r2SCAN+rVV10 predicts that a surface Ni atom (bonded to 6 Al and 4 Ni, and to Br of the adsorbate; 0.2 Å below the adsorbate-free surface's top heavy atom; one of 2 alike) beside reacted HBr (split into Br (on Al and Ni) and H (on Ni)) on clean NiAl(110) surface (at a coverage of 1.08/nm²) (remark: other products may be lower) has a shortest bond length Ni-Al of 2.40 Å, a longest bond length Ni-Al of 2.58 Å, a shortest bond length Ni-Ni of 2.80 Å, a longest bond length Ni-Ni of 2.89 Å and a bond length Ni-Br (to the adsorbate) of 2.55 Å.